Relaxed structures from a DFT study of these cases:
- an N dangling bond (backed by two Si) with added F near the interface of Si3N4 on the polar faces of GaN
- an N dangling bond (backed by two Si) near the interface of Si3N4 on the polar faces of GaN

They can include metastable forms and reference structures, such as a clean host or a free molecule. Learned potentials proposed many of the starting structures, and made any amorphous part.

A periodic cell (Ga75H20N146Si50, charge +1), relaxed in HSE06:
291
Lattice="11.4786 0 0 -0.4415 11.4701 0 -0.2932 -0.2245 23.9293" pbc="T T T"
H 7.264 10.277 0.019
N 10.165 1.242 0.433
N 0.03 6.644 0.548
N 9.188 4.417 0.684
N 1.686 0.439 0.85
N 6.995 1.973 0.806
N 3.841 2.722 0.823
N 0.767 3.573 0.828
N 6.126 4.985 0.753
N 2.166 8.865 0.836
N 10.538 9.642 0.793
N 4.3 11.104 0.752
N 3.056 5.783 0.882
N 8.304 7.362 0.934
N 5.266 8.086 0.899
N 7.418 10.406 1.006
Ga 8.74 2.506 1.249
Ga 9.232 10.979 1.317
Ga 6.532 0.276 1.438
Ga 3.374 0.911 1.449
Ga 0.405 1.688 1.357
Ga 5.693 3.178 1.407
Ga 10.956 4.881 1.418
Ga 4.752 6.268 1.42
Ga 1.784 7.038 1.375
Ga 10.133 7.848 1.361
Ga 0.841 10.19 1.395
Ga 2.585 4.09 1.467
Ga 7.842 5.565 1.458
Ga 3.918 9.351 1.484
Ga 6.999 8.619 1.568
N 0.355 1.743 3.336
N 8.798 2.505 3.268
N 10.969 4.832 3.339
N 10.106 7.846 3.32
N 9.22 10.939 3.298
N 6.532 0.195 3.395
N 3.476 0.949 3.401
N 5.653 3.261 3.368
N 2.57 3.999 3.408
N 7.873 5.548 3.379
N 4.816 6.316 3.389
N 1.692 7.09 3.358
N 3.91 9.367 3.407
N 0.815 10.124 3.367
N 7.002 8.612 3.47
Ga 1.683 0.452 3.984
Ga 10.092 1.238 3.99
Ga 7.012 1.995 3.953
Ga 3.901 2.733 4.029
Ga 0.803 3.509 3.999
Ga 9.211 4.267 3.98
Ga 6.102 5.028 4.023
Ga 3.024 5.804 3.983
Ga -0.051 6.6 4.021
Ga 8.35 7.332 4.019
Ga 2.123 8.862 4.023
Ga 10.53 9.647 3.978
Ga 7.455 10.428 4.006
Ga 5.227 8.083 4.058
Ga 4.344 11.158 4.053
N 7.006 1.98 5.93
N 9.215 4.268 5.934
N 10.528 9.64 5.939
N 1.688 0.451 5.962
N 10.093 1.217 5.956
N 3.901 2.735 5.983
N 0.809 3.503 5.957
N 6.113 5.024 5.968
N 3.021 5.795 5.952
N -0.065 6.574 5.969
N 8.342 7.335 5.962
N 5.224 8.085 5.995
N 2.13 8.865 5.975
N 7.452 10.406 5.96
N 4.342 11.152 6
Ga 6.559 0.201 6.595
Ga 3.446 0.957 6.622
Ga 0.38 1.724 6.621
Ga 8.762 2.485 6.58
Ga 5.672 3.235 6.593
Ga 2.576 4.015 6.602
Ga 10.979 4.779 6.592
Ga 7.883 5.544 6.564
Ga 4.78 6.289 6.603
Ga 1.714 7.073 6.597
Ga 10.103 7.868 6.599
Ga 7.002 8.615 6.574
Ga 3.895 9.362 6.611
Ga 0.81 10.144 6.616
Ga 9.215 10.904 6.605
N 8.757 2.484 8.538
N 10.992 4.775 8.549
N 7.878 5.55 8.506
N 1.72 7.065 8.546
N 6.994 8.61 8.522
N 6.547 0.18 8.563
N 3.446 0.952 8.585
N 0.389 1.715 8.601
N 5.664 3.222 8.553
N 2.576 4.001 8.568
N 4.781 6.269 8.559
N 10.109 7.887 8.552
N 3.893 9.34 8.555
N 0.819 10.135 8.594
N 9.214 10.896 8.569
Ga 9.204 4.286 9.127
Ga -0.055 6.584 9.139
Ga 8.334 7.339 9.117
Ga 5.233 8.063 9.139
Ga 10.085 1.215 9.186
Ga 6.994 1.964 9.18
Ga 3.894 2.735 9.22
Ga 0.832 3.5 9.244
Ga 6.128 5.003 9.157
Ga 3.01 5.774 9.218
Ga 2.134 8.84 9.213
Ga 7.444 10.379 9.177
Ga 4.318 11.124 9.171
Ga 1.705 0.429 9.281
Ga 10.545 9.662 9.27
N 8.344 7.357 11.036
N 10.061 1.226 11.131
N 9.197 4.321 11.056
N 6.142 4.964 11.119
N -0.062 6.614 11.065
N 5.243 8.014 11.083
N 4.28 11.066 11.116
N 6.994 1.94 11.157
N 3.895 2.734 11.194
N 2.998 5.754 11.188
N 2.145 8.802 11.175
N 7.432 10.368 11.153
N 1.717 0.411 11.278
N 0.828 3.511 11.253
N 10.554 9.72 11.307
Ga 6.483 0.13 11.695
Ga 8.775 2.547 11.695
Ga 10.955 4.849 11.656
Ga 7.876 5.606 11.714
Ga 4.795 6.22 11.712
Ga 10.089 7.877 11.725
Ga 6.997 8.562 11.698
Ga 3.929 9.251 11.737
Ga 0.344 1.697 11.849
Ga 5.673 3.197 11.755
Ga 1.67 7.026 11.819
Ga 9.133 10.979 11.84
Ga 3.496 0.933 11.859
Ga 2.597 4.002 11.964
Ga 0.924 10.077 11.978
H 0.166 1.56 13.395
N 6.134 -0.022 13.536
H 3.795 1.099 13.459
N 8.934 2.937 13.553
N 10.782 5.183 13.598
N 8.076 5.76 13.636
N 4.975 6.05 13.626
N 9.996 7.801 13.626
N 6.974 8.246 13.591
N 4.056 8.636 13.74
N 1.407 7.077 13.754
N 9.046 -0.019 13.934
N 5.579 3.096 13.907
N 2.963 4.082 13.923
N 1.56 9.762 13.936
H -0.033 4.523 14.015
H 6.547 3.362 14.124
Si 9.14 4.556 14.086
Si 8.402 7.4 14.149
H 4.269 9.569 14.119
Si 5.491 7.568 14.191
Si -0.226 6.819 14.267
Si 4.551 4.591 14.378
Si 5.662 1.315 14.54
H 0.425 2.701 14.474
Si 2.384 8.303 14.475
H 9.344 10.959 14.479
Si 6.987 11.149 14.607
Si 8.854 1.695 14.705
N 0.509 3.408 15.209
Si 0.89 10.578 15.198
N 1.547 0.798 15.349
N 7.274 1.345 15.281
Si 2.097 3.938 15.376
N 10.705 10.658 15.688
N 9.165 4.32 15.76
N 4.683 0.484 15.876
N 10.1 1.832 15.911
N 5.7 7.632 15.901
N 8.48 7.863 15.854
N 6.601 10.163 15.919
N -0.389 6.799 16.019
N 4.66 4.753 16.098
Si 3.033 0.999 16.156
Si 10.566 3.466 16.213
N 2.806 8.055 16.177
Si -0.063 0.833 16.255
N 3.112 2.721 16.319
H 9.003 5.123 16.351
Si 7.047 8.576 16.435
N 1.936 5.283 16.461
Si 9.822 7.618 16.902
Si 4.393 7.964 16.89
N 1.381 10.154 16.874
Si 5.324 10.875 16.922
H 6.422 2.082 17.052
Si 4.557 3.389 17.142
Si 3.45 5.459 17.216
Si 0.462 5.78 17.187
Si -0.291 10.254 17.314
N 2.538 1.919 17.516
N 4.267 9.611 17.495
N 11.044 4.247 17.63
Si 2.535 9.198 17.587
N 5.703 2.342 17.732
H 6.826 6.074 17.847
N 10.379 8.948 17.927
N -0.089 0.374 17.982
N 9.41 6.48 18.104
N 4.099 6.751 18.093
N 7.098 8.78 18.146
N 6.876 0.136 18.161
N 3.572 4.166 18.323
N 0.604 6.774 18.607
H 8.732 2.176 18.716
Si 7.941 6.022 18.807
Si 7.399 10.375 18.866
Si 2.674 2.874 18.953
N 9.665 2.24 19.108
Si 10.059 3.925 19.073
Si 5.933 1.28 19.164
N 8.361 4.455 19.347
N 2.114 8.884 19.301
Si 10.395 0.722 19.394
Si 10.569 6.554 19.4
N 9.01 10.706 19.459
Si 10.134 9.332 19.625
Si 6.517 8.149 19.72
Si 4.292 6.296 19.822
N 4.996 -0.056 19.92
Si 1.609 7.31 19.945
N 3.858 2.287 20.016
N 1.324 3.101 19.978
N 10.93 5.016 20.093
N 5.454 4.922 20.187
N 2.577 5.919 20.285
N 7.507 6.885 20.255
N 9.895 7.824 20.324
N 4.907 7.953 20.261
N 6.665 9.78 20.304
N 2.153 0.381 20.385
N 6.419 2.495 20.361
Si 7.121 4.073 20.452
Si 1.727 10.12 20.521
Si 1.127 4.721 20.635
N -0.006 9.929 20.57
Si 4.908 3.37 20.733
Si 3.779 0.742 20.756
Si 4.792 9.762 20.783
Si 1.147 1.633 21.022
N 11.011 0.967 21.112
H -0.367 10.736 21.093
Si 8.695 7.407 21.48
H 0.15 8.254 21.507
N 0.693 7.393 21.552
N 3.137 9.942 21.62
Si 7.266 10.122 21.91
N 8.38 0.306 22.13
N 7.369 4.319 22.181
N 0.779 4.859 22.336
N 8.195 8.772 22.328
N 4.067 0.963 22.43
N 4.507 3.64 22.382
N 9.546 6.054 22.365
N 5.528 10.179 22.374
H 7.581 0.853 22.466
Si 9.818 1.279 22.497
N 1.68 2.318 22.516
N 10.129 3.053 22.514
H 5.477 6.126 22.56
Si -0.168 6.261 22.66
Si 8.974 4.416 22.844
Si 5.779 4.729 22.932
Si 4.05 10.858 22.933
Si 3.424 2.419 23.035
Si 0.384 3.368 23.037
H 1.919 8.636 23.746
H 10.175 9.4 23.704
H 5.018 7.907 23.811
H 7.961 7.291 23.855

A periodic cell (Ga75H20N146Si50, charge -1), relaxed in HSE06:
291
Lattice="11.4786 0 0 -0.4415 11.4701 0 -0.2932 -0.2245 23.9293" pbc="T T T"
H 7.238 10.306 0.024
N 10.162 1.233 0.447
N 0.031 6.629 0.535
N 9.185 4.406 0.684
N 6.997 1.966 0.826
N 3.84 2.715 0.834
N 0.763 3.57 0.832
N 6.135 4.983 0.763
N 2.167 8.858 0.836
N 10.539 9.637 0.789
N 4.306 11.086 0.778
N 1.686 0.433 0.871
N 3.058 5.778 0.891
N 8.307 7.359 0.927
N 5.266 8.079 0.9
N 7.418 10.403 1.011
Ga 8.744 2.5 1.247
Ga 10.137 7.839 1.344
Ga 9.231 10.976 1.314
Ga 6.527 0.27 1.446
Ga 3.381 0.903 1.445
Ga 0.403 1.686 1.354
Ga 5.689 3.175 1.401
Ga 10.953 4.877 1.408
Ga 4.758 6.261 1.413
Ga 1.779 7.03 1.361
Ga 0.841 10.182 1.392
Ga 2.583 4.08 1.458
Ga 7.848 5.562 1.453
Ga 3.918 9.339 1.492
Ga 7.001 8.616 1.559
N 0.354 1.744 3.337
N 8.799 2.506 3.272
N 10.968 4.834 3.334
N 10.106 7.847 3.311
N 9.22 10.938 3.299
N 6.533 0.195 3.403
N 3.478 0.948 3.403
N 5.654 3.263 3.368
N 2.57 4 3.406
N 7.877 5.55 3.377
N 4.818 6.318 3.386
N 1.69 7.091 3.352
N 3.91 9.364 3.413
N 0.814 10.122 3.367
N 7.004 8.613 3.465
Ga 1.683 0.453 3.978
Ga 10.092 1.238 3.99
Ga 7.013 1.997 3.95
Ga 3.902 2.734 4.025
Ga 0.802 3.511 3.994
Ga 9.213 4.269 3.979
Ga 6.104 5.03 4.018
Ga 3.024 5.806 3.974
Ga -0.052 6.601 4.014
Ga 8.352 7.334 4.016
Ga 2.122 8.861 4.021
Ga 10.529 9.647 3.975
Ga 7.456 10.428 4.007
Ga 5.23 8.084 4.057
Ga 4.344 11.158 4.055
N 7.007 1.987 5.927
N 9.215 4.275 5.932
N 3.022 5.805 5.943
N 10.527 9.646 5.936
N 1.688 0.457 5.956
N 10.092 1.222 5.955
N 3.902 2.742 5.976
N 0.808 3.511 5.951
N 6.116 5.032 5.96
N -0.067 6.582 5.962
N 8.343 7.343 5.958
N 5.227 8.095 5.992
N 2.13 8.874 5.97
N 7.454 10.413 5.959
N 4.343 11.158 5.999
Ga 6.56 0.209 6.599
Ga 3.446 0.964 6.62
Ga 0.38 1.731 6.62
Ga 8.762 2.492 6.584
Ga 5.674 3.243 6.59
Ga 2.577 4.024 6.597
Ga 10.979 4.788 6.59
Ga 7.884 5.552 6.565
Ga 4.783 6.298 6.598
Ga 1.713 7.084 6.593
Ga 10.103 7.877 6.603
Ga 7.004 8.624 6.579
Ga 3.895 9.37 6.613
Ga 0.808 10.15 6.618
Ga 9.215 10.91 6.612
N 8.758 2.496 8.536
N 5.667 3.236 8.54
N 10.991 4.79 8.541
N 7.879 5.564 8.501
N 4.788 6.286 8.544
N 1.717 7.087 8.534
N 6.995 8.627 8.522
N 6.549 0.194 8.559
N 3.446 0.964 8.573
N 0.387 1.727 8.591
N 2.578 4.018 8.555
N 10.108 7.903 8.551
N 3.892 9.354 8.551
N 0.814 10.145 8.586
N 9.213 10.907 8.571
Ga 9.205 4.299 9.13
Ga -0.054 6.6 9.141
Ga 8.333 7.353 9.124
Ga 5.233 8.079 9.146
Ga 10.085 1.226 9.196
Ga 6.992 1.978 9.191
Ga 3.897 2.748 9.217
Ga 0.834 3.513 9.24
Ga 6.126 5.014 9.162
Ga 3.014 5.799 9.202
Ga 2.133 8.858 9.224
Ga 7.442 10.397 9.196
Ga 4.32 11.139 9.18
Ga 1.706 0.439 9.278
Ga 10.545 9.679 9.29
N 8.342 7.374 11.036
N 10.061 1.24 11.133
N 9.2 4.338 11.051
N 6.14 4.978 11.11
N 3.005 5.803 11.144
N -0.061 6.633 11.058
N 5.244 8.039 11.079
N 4.281 11.087 11.113
N 1.713 0.421 11.247
N 6.993 1.961 11.154
N 3.896 2.753 11.167
N 0.829 3.527 11.231
N 2.145 8.831 11.176
N 7.428 10.392 11.163
N 10.551 9.74 11.319
Ga 6.475 0.158 11.727
Ga 8.774 2.562 11.701
Ga 10.962 4.865 11.657
Ga 7.871 5.618 11.719
Ga 4.797 6.243 11.721
Ga 10.089 7.894 11.738
Ga 6.995 8.582 11.711
Ga 0.355 1.708 11.843
Ga 5.663 3.21 11.787
Ga 1.674 7.052 11.822
Ga 3.93 9.277 11.755
Ga 3.483 0.957 11.864
Ga 2.607 4.051 11.927
Ga 9.126 11.001 11.88
Ga 0.931 10.103 12.018
H 3.693 1.09 13.437
H 0.223 1.509 13.384
N 8.956 2.947 13.548
N 6.115 0.023 13.558
N 10.801 5.196 13.584
N 8.087 5.764 13.629
N 5.018 6.082 13.614
N 9.988 7.808 13.631
N 6.977 8.261 13.594
N 1.391 7.138 13.738
N 4.055 8.673 13.739
N 2.946 4.289 13.792
N 9.035 -0.005 13.937
N 5.579 3.119 13.869
H -0.013 4.532 14.014
N 1.558 9.821 13.951
H 6.547 3.376 14.089
Si 9.162 4.567 14.079
H 4.265 9.603 14.131
Si 8.394 7.404 14.155
Si 5.489 7.594 14.202
Si -0.223 6.832 14.268
Si 4.549 4.626 14.378
H 0.463 2.643 14.475
Si 2.374 8.345 14.487
H 9.334 10.978 14.499
Si 5.614 1.336 14.617
Si 6.968 11.186 14.629
Si 8.856 1.716 14.719
N 0.558 3.405 15.146
N 7.279 1.377 15.293
Si 2.187 3.897 15.27
Si 0.888 10.602 15.255
N 1.524 0.801 15.531
N 9.214 4.321 15.742
N 10.66 10.654 15.668
N 3.372 2.718 15.799
N 4.675 0.466 15.903
N 10.118 1.839 15.907
N 5.688 7.646 15.908
N 8.461 7.843 15.858
N 6.596 10.172 15.928
N -0.396 6.776 16.013
N 4.697 4.798 16.104
Si 10.626 3.458 16.171
N 2.807 8.049 16.164
Si -0.082 0.803 16.299
Si 3.01 1.179 16.369
H 9.048 5.103 16.359
N 1.954 5.251 16.397
Si 7.033 8.585 16.44
Si 9.801 7.573 16.9
Si 4.366 7.926 16.902
N 1.252 9.97 16.862
Si 5.269 10.872 16.916
Si 4.483 3.289 17.007
H 6.44 2.086 17.088
Si 3.448 5.367 17.216
Si 0.501 5.744 17.152
Si -0.378 10.191 17.288
N 4.245 9.579 17.521
N 11.07 4.212 17.612
Si 2.507 9.189 17.596
N 5.701 2.364 17.734
H 6.809 6.041 17.85
N 10.284 8.908 17.932
N -0.172 0.297 17.998
N 2.713 1.286 17.974
N 9.399 6.421 18.09
N 4.061 6.692 18.096
N 6.843 0.112 18.179
N 3.477 3.994 18.223
N 7.082 8.762 18.153
N 0.603 6.745 18.583
H 8.736 2.139 18.701
Si 7.931 5.982 18.802
Si 2.671 2.633 18.9
Si 7.366 10.356 18.881
N 9.655 2.203 19.127
Si 10.072 3.881 19.053
Si 5.891 1.271 19.151
N 8.36 4.42 19.348
N 2.112 8.847 19.329
Si 10.372 0.674 19.415
Si 10.571 6.506 19.371
N 8.973 10.665 19.51
Si 10.107 9.292 19.633
Si 6.499 8.117 19.715
Si 4.273 6.269 19.813
Si 1.607 7.265 19.929
N 4.987 -0.073 19.975
N 1.294 3.009 19.959
N 10.938 4.974 20.075
N 3.79 2.302 20.163
N 5.428 4.903 20.186
N 7.499 6.855 20.25
N 2.565 5.86 20.27
N 9.898 7.766 20.314
N 4.895 7.916 20.266
N 6.64 9.743 20.319
N 6.39 2.475 20.37
Si 7.105 4.036 20.436
N 2.139 0.302 20.576
Si 1.139 4.635 20.595
N -0.027 9.879 20.581
Si 1.721 10.066 20.571
Si 3.769 0.734 20.798
Si 4.886 3.364 20.758
Si 4.782 9.734 20.803
Si 1.136 1.597 21.046
N 10.99 0.927 21.142
H -0.381 10.695 21.094
N 0.697 7.362 21.546
Si 8.694 7.367 21.463
H 0.156 8.225 21.497
N 3.15 9.862 21.675
Si 7.265 10.081 21.913
N 8.373 0.269 22.158
N 7.367 4.296 22.176
N 0.778 4.825 22.313
N 8.204 8.732 22.327
N 4.524 3.633 22.424
N 9.547 6.021 22.36
N 5.54 10.133 22.41
H 7.568 0.814 22.479
N 4.087 0.93 22.484
Si 9.813 1.251 22.491
N 1.677 2.3 22.542
N 10.123 3.028 22.528
H 5.499 6.119 22.571
Si -0.164 6.228 22.626
Si 8.973 4.391 22.832
Si 5.791 4.718 22.936
Si 4.056 10.818 22.948
Si 3.43 2.398 23.034
Si 0.385 3.35 23.034
H 1.932 8.639 23.745
H 10.176 9.396 23.7
H 7.964 7.297 23.847
H 5.014 7.913 23.812

A periodic cell (FGa75H20N146Si50), relaxed in r2SCAN:
292
Lattice="11.4786 0 0 -0.4415 11.4701 0 -0.2932 -0.2245 23.9293" pbc="T T T"
H 7.224 10.319 0.033
N 10.163 1.237 0.449
N 0.033 6.636 0.546
N 9.183 4.409 0.69
N 1.69 0.439 0.846
N 6.995 1.968 0.804
N 0.76 3.576 0.849
N 6.129 4.982 0.761
N 2.17 8.861 0.834
N 10.541 9.641 0.784
N 4.309 11.088 0.803
N 3.842 2.723 0.857
N 3.056 5.78 0.866
N 8.304 7.359 0.927
N 5.266 8.079 0.898
N 7.42 10.409 1.019
Ga 8.741 2.502 1.255
Ga 10.135 7.846 1.348
Ga 9.234 10.977 1.318
Ga 0.405 1.684 1.363
Ga 5.696 3.175 1.416
Ga 10.947 4.883 1.425
Ga 4.752 6.263 1.415
Ga 1.784 7.034 1.367
Ga 0.844 10.188 1.387
Ga 6.533 0.279 1.462
Ga 3.377 0.904 1.463
Ga 2.583 4.092 1.474
Ga 7.843 5.565 1.458
Ga 3.918 9.336 1.502
Ga 7 8.619 1.56
N 0.357 1.745 3.339
N 8.797 2.507 3.273
N 10.966 4.837 3.344
N 10.106 7.85 3.31
N 9.221 10.941 3.298
N 6.534 0.2 3.411
N 3.475 0.95 3.411
N 5.656 3.263 3.374
N 2.57 4.006 3.414
N 7.874 5.552 3.379
N 4.815 6.318 3.385
N 1.693 7.092 3.352
N 3.91 9.364 3.419
N 0.816 10.126 3.361
N 7.003 8.615 3.464
Ga 1.681 0.453 3.989
Ga 10.092 1.239 3.992
Ga 7.014 2 3.965
Ga 3.901 2.737 4.031
Ga 0.802 3.513 4
Ga 9.209 4.271 3.983
Ga 6.102 5.033 4.022
Ga 3.024 5.81 3.985
Ga -0.052 6.606 4.017
Ga 8.352 7.337 4.016
Ga 2.121 8.864 4.023
Ga 10.531 9.65 3.975
Ga 7.458 10.429 4.009
Ga 5.231 8.084 4.059
Ga 4.344 11.159 4.06
N 7.007 1.989 5.934
N 9.214 4.276 5.934
N 3.022 5.806 5.949
N 10.528 9.648 5.934
N 1.687 0.458 5.961
N 10.093 1.225 5.955
N 3.902 2.744 5.98
N 0.808 3.512 5.955
N 6.114 5.034 5.963
N -0.067 6.584 5.962
N 8.343 7.345 5.956
N 5.227 8.095 5.992
N 2.129 8.876 5.97
N 7.454 10.415 5.96
N 4.343 11.16 6.002
Ga 6.56 0.209 6.599
Ga 3.445 0.966 6.621
Ga 0.379 1.733 6.623
Ga 8.763 2.494 6.586
Ga 5.673 3.245 6.593
Ga 2.576 4.025 6.6
Ga 10.979 4.79 6.59
Ga 7.883 5.554 6.564
Ga 4.784 6.3 6.6
Ga 1.711 7.086 6.593
Ga 10.102 7.879 6.6
Ga 7.004 8.625 6.576
Ga 3.894 9.371 6.611
Ga 0.808 10.152 6.619
Ga 9.216 10.912 6.609
N 8.759 2.496 8.538
N 5.666 3.237 8.544
N 10.991 4.79 8.541
N 7.878 5.565 8.501
N 4.788 6.287 8.546
N 1.716 7.087 8.533
N 10.108 7.904 8.548
N 6.997 8.626 8.519
N 3.893 9.355 8.55
N 6.548 0.194 8.56
N 3.445 0.966 8.576
N 0.388 1.728 8.594
N 2.576 4.018 8.558
N 0.816 10.147 8.589
N 9.215 10.909 8.568
Ga 9.204 4.3 9.127
Ga -0.055 6.6 9.136
Ga 8.334 7.353 9.12
Ga 5.234 8.081 9.14
Ga 10.086 1.227 9.193
Ga 6.993 1.979 9.185
Ga 3.896 2.749 9.215
Ga 0.832 3.514 9.239
Ga 6.127 5.017 9.157
Ga 3.013 5.8 9.197
Ga 2.134 8.857 9.217
Ga 7.445 10.396 9.184
Ga 4.317 11.14 9.174
Ga 1.705 0.441 9.278
Ga 10.545 9.678 9.281
N 9.195 4.338 11.05
N 8.344 7.374 11.035
N 10.063 1.241 11.133
N 6.139 4.982 11.11
N 3.006 5.801 11.141
N -0.062 6.633 11.055
N 5.246 8.042 11.076
N 4.277 11.09 11.11
N 6.993 1.96 11.153
N 3.895 2.753 11.17
N 0.826 3.527 11.236
N 2.147 8.826 11.171
N 7.432 10.39 11.151
N 1.714 0.424 11.257
N 10.554 9.739 11.311
Ga 10.957 4.866 11.649
Ga 6.479 0.152 11.703
Ga 8.774 2.562 11.695
Ga 7.87 5.621 11.715
Ga 4.796 6.248 11.708
Ga 10.09 7.896 11.73
Ga 6.998 8.585 11.7
Ga 3.931 9.278 11.746
Ga 0.351 1.709 11.847
Ga 5.666 3.214 11.769
Ga 1.673 7.047 11.812
Ga 3.484 0.958 11.859
Ga 2.603 4.051 11.915
Ga 9.13 10.996 11.865
Ga 0.93 10.097 11.998
H 3.726 1.102 13.436
H 0.209 1.523 13.385
N 6.124 -0.003 13.537
N 8.947 2.945 13.547
N 10.783 5.198 13.58
N 8.075 5.771 13.632
N 5.015 6.093 13.607
N 9.993 7.818 13.628
N 6.983 8.28 13.591
N 1.398 7.106 13.736
N 4.058 8.672 13.736
N 2.949 4.281 13.789
N 9.039 -0.017 13.923
N 5.579 3.122 13.875
N 1.556 9.791 13.929
H -0.027 4.531 13.996
H 6.548 3.389 14.091
Si 9.144 4.567 14.08
Si 8.398 7.414 14.148
H 4.257 9.608 14.123
Si 5.497 7.603 14.195
Si -0.224 6.83 14.261
H 0.435 2.661 14.437
Si 4.552 4.642 14.363
Si 2.382 8.317 14.474
H 9.34 10.961 14.481
Si 5.651 1.329 14.565
Si 6.977 11.155 14.61
Si 8.853 1.702 14.703
N 0.537 3.402 15.137
Si 2.148 3.933 15.247
Si 0.854 10.543 15.223
N 7.279 1.358 15.282
N 1.522 0.753 15.47
N 9.197 4.32 15.748
N 10.635 10.646 15.662
N 4.672 0.466 15.865
N 10.108 1.829 15.906
N 3.296 2.759 15.851
N 5.699 7.633 15.905
N 8.464 7.846 15.856
N 6.593 10.163 15.923
N -0.396 6.778 16.011
Si 3.041 1.16 16.141
N 4.699 4.8 16.098
Si 10.609 3.455 16.172
N 2.817 8.014 16.155
Si -0.095 0.791 16.277
H 9.034 5.109 16.36
N 1.947 5.261 16.39
Si 7.037 8.576 16.445
N 1.221 9.896 16.814
Si 9.798 7.571 16.898
Si 4.376 7.914 16.895
Si 5.276 10.857 16.911
Si 4.496 3.306 16.997
H 6.423 2.078 17.096
Si 3.441 5.387 17.202
Si 0.496 5.753 17.151
Si -0.386 10.177 17.28
N 4.243 9.568 17.5
N 11.08 4.201 17.61
Si 2.497 9.168 17.581
N 5.669 2.34 17.735
N 2.716 1.381 17.828
H 6.815 6.029 17.842
N 10.269 8.908 17.937
N -0.123 0.3 17.992
N 9.4 6.418 18.09
N 4.069 6.684 18.102
N 6.841 0.106 18.179
N 3.46 3.993 18.208
N 7.082 8.759 18.157
F 3.039 0.066 18.378
N 0.606 6.749 18.585
H 8.755 2.124 18.665
Si 7.931 5.975 18.799
Si 7.371 10.352 18.889
Si 2.686 2.715 18.975
N 9.665 2.195 19.113
Si 10.07 3.877 19.05
Si 5.908 1.255 19.18
N 8.363 4.411 19.342
N 2.111 8.854 19.331
Si 10.386 0.674 19.412
Si 10.572 6.504 19.373
N 8.983 10.673 19.501
Si 10.107 9.289 19.639
Si 6.51 8.111 19.724
Si 4.28 6.268 19.828
Si 1.609 7.272 19.937
N 5.04 -0.084 20.042
N 1.323 3.016 19.991
N 3.857 2.234 20.096
N 10.941 4.967 20.073
N 5.426 4.881 20.162
N 2.566 5.86 20.274
N 7.505 6.844 20.253
N 9.903 7.763 20.318
N 4.903 7.91 20.279
N 6.661 9.732 20.335
N 6.418 2.463 20.379
Si 7.122 4.029 20.443
N 2.147 0.318 20.624
Si 1.135 4.655 20.62
N -0.026 9.889 20.581
Si 1.719 10.066 20.59
Si 4.906 3.342 20.753
Si 4.803 9.72 20.833
Si 3.796 0.698 20.855
N 10.99 0.935 21.144
Si 1.132 1.591 21.094
H -0.389 10.693 21.11
Si 8.703 7.361 21.474
H 0.163 8.232 21.519
N 0.707 7.37 21.562
N 3.155 9.874 21.689
Si 7.277 10.077 21.935
N 8.37 0.273 22.159
N 7.365 4.301 22.18
N 0.779 4.833 22.328
N 8.225 8.731 22.334
N 4.51 3.627 22.406
N 9.554 6.019 22.364
N 5.549 10.114 22.44
H 7.567 0.809 22.511
N 4.106 0.939 22.519
Si 9.807 1.256 22.504
N 10.126 3.034 22.528
N 1.682 2.312 22.565
H 5.486 6.114 22.557
Si -0.158 6.24 22.652
Si 8.972 4.394 22.842
Si 5.783 4.718 22.94
Si 4.071 10.816 22.986
Si 3.432 2.403 23.069
Si 0.384 3.361 23.057
H 1.938 8.636 23.742
H 10.174 9.398 23.692
H 7.959 7.295 23.846
H 5.01 7.915 23.808
